{"formula": "BaZnSb2", "sg": "P4/nmm", "xc": "r²SCAN+rVV10", "V/N [Å^3/atom]": 30}